DFT results

Task: estimate the RPBE-D3//r2SCAN+rVV10 result for HNEtMe adsorbed on α-cristobalite SiO2(101) with 4.9 single silanols per nm² (coverage 0.61 per nm², reacted: C3H10N (with H from the surface, unbound)) (remark: the same calculation in r2SCAN+rVV10 missed its lab check; other products may be lower).
Answer: reaction energy for chemisorption from the gas, with reaction at the surface (negative = exothermic) -0.99 eV

Q: What does r2SCAN+rVV10//rev-vdW-DF2 give for CH on Si-terminated tetragonal WSi2(112) (remark: the same calculation in rev-vdW-DF2 missed its lab check; the surface itself rearranges)?
A: The formation energy w.r.t. CH4(g) + H2(g) is 0.81 eV.

Q: What does PBE0-D3(BJ)//ωB97X-D3(BJ) give for the gas-phase dissociation SiF3(Me-amd) → SiF3 + Me-amd (Me-amd: N,N'-dimethylacetamidinato) (remark: not checked against measurements)?
A: The dissociation energy at 0 K is 4.57 eV.

Task: estimate the r2SCAN+rVV10 result for trisilylamine adsorbed on hydroxylated monoclinic ZrO2(-111), with 4.5 bridging OH per nm² (coverage 0.75 per nm², intact).
Answer: adsorbate net charge from Bader analysis 0.17 e and adsorption-induced change in vacuum level, ΔE_vac 0.40 eV

Q: What does PBEsol on r2SCAN geometries give for the coherent (111) twin boundary in BAs (space group F-43m) (a rotation twin, with 2×10²⁰ free electrons per cm³) (remark: not checked against measurements)?
A: The fault energy per unit area is 4.0 mJ/m².

Q: What does RPA@PBEsol//r2SCAN+rVV10 give for SiH4 adsorbed on TiN(111) terminated by a NH monolayer that continues the N sublattice (coverage 1.08 per nm², intact) (remark: not checked against measurements; an idealized termination)?
A: The electronic adsorption energy ΔE_ads, exothermic negative is -0.16 eV.

Task: estimate the r2SCAN+rVV10 result for a hexagonal wurtzite GaN(0001) slab between the N-terminated (111) surfaces of two NbN electrodes shorted together (8 cation planes thick, rock-salt NbN strained to fit the film, abrupt single-domain model) (remark: not checked against measurements).
Answer: lower principal misfit strain in the electrode fitted to the film (+ tensile, − compressive) 2.2 % and higher principal misfit strain in the electrode fitted to the film (+ tensile, − compressive) 2.2 %

Q: What does GGA-PBEsol give for the band of the N-H stretch of hydrogen-bonded NH2 bonded to Si (one mode per cell) at the reacting site after the step N-H* + Hf(NEtMe)4 → N-Hf(NEtMe)3* + HNEtMe on β-Si3N4(0001) with 6.0 NH2/nm² and 6.0 NH/nm² (1.5 nm² cell) (remark: not checked against measurements; the product may have lower forms)?
A: The IIR per cell (E ⊥ surface) is 82 km/mol.

Q: What does r2SCAN+rVV10 give for an otherwise bare NiSi(010) slab (Pnma, with b the smallest lattice parameter) carrying 0.9 Cl adatoms per nm² (1.13 nm² cell) (remark: the starting surface has a lower form)?
A: The initial mean Bader charge of surface Si later bonded to 1 added Cl is 0.27 e, the mean net atomic charge (Bader) after modification, surface Si with 1 added Cl neighbors is 0.87 e, the ⟨d⟩ before modification (intact back bonds to Ni and Si, surface Si receiving 1 added Cl) is 2.349 Å and the average bond length d_avg of unbroken back bonds to Ni and Si (modified surface, surface Si bonded to 1 added Cl) is 2.396 Å.

Task: estimate the DLPNO-CCSD(T)/CBS//B3LYP-D4 plus ωB97M-V/SMD solvation result for the aqueous cleavage of the Ge-Si bond of Ge(SiH3)(OH)2-SiH3 (a cluster model of SiGe) by water (3 further explicit waters, in pure water, associative path) (remark: this method missed its lab check; in ωB97M-V/SMD it lies below a neighboring minimum, so is no barrier from that side).
Answer: free energy of TS1 with respect to the isolated reactants at 25 °C (Ge–O formation with 2 H transfers) 117.0 kJ mol⁻¹ and relative free energy of TS3 (2 H transfers, 25 °C, isolated reactants = 0) 159.7 kJ mol⁻¹

Task: estimate the r2SCAN+rVV10 result for the reaction Ru(dmbd)(CO)2* + H2 → Ru(dmbd)(CO)(H2)* + CO on OH-terminated amorphous TiO2 (4.1 groups/nm²) bearing Ru(dmbd)(CO)2* formed from Ru(dmbd)(CO)3 by CO elimination (1.46 nm² cell) (remark: one patch of a glass that a learned potential made).
Answer: dTS(Ru–H) of the bond formed in the reaction 2.35 Å, dTS(Ru–C) of the bond cleaved in the reaction 3.68 Å and minimum possible magnitude of the transition state's imaginary frequency 65 cm⁻¹

Q: What does ωB97M-V/SMD//B3LYP-D4 give for the first intermediate in the aqueous cleavage of the Si-Si bond of SiF3-SiH3 (a cluster model of silicon) by F⁻ (3 further explicit waters, etchant at 1 mol/L, associative path; at this point: adduct)?
A: The Wiberg bond order between the central Si and the leaving Si is 0.89, the IAO atomic charge at the Si centre is 1.69 e and the leaving Si atom charge (IAO) is 0.27 e.